Calculated properties

## Be<sub>2</sub>PoTe (space group Pmc2<sub>1</sub>, #26)
DFT-HSE06 results
computed band-gap energy: 2.39 eV